Calculated properties

r2SCAN+D3(BJ)-ATM run on Sr3Al2SnGe (space group Imm2), (100) surface, 6.5 Å film finished: DOS within ~0.2 eV of EF = 0.606 states/eV per atom